Calculated properties

formula, space group, theory, V/N [Å³ per atom]
ordered Hf₁.₅Ti₀.₅Pd, #99, MACE-MPA-0 (machine-learned potential), 19